formula, space group, system, theory, surface energy [J m-2]
Pb₄SnSe₅, No. 166, "(112̄0) surface plane, 4.4 Å slab", PET-OMAD-S (machine-learned potential), 0.26
AuInTe₂, No. 156, "(112̄0) surface plane, 6.8 Å slab", PBEsol, 0.20